compound	symmetry	case	theory	g(EF), electronic density of states per atom at the Fermi level [states/(eV atom)]
Si2W	I4/mmm	random substitution of tungsten by silicon, 5.8 defects per 100 lattice sites, i.e. 17% of the W sublattice	r2SCAN on PBEsol geometries	0.22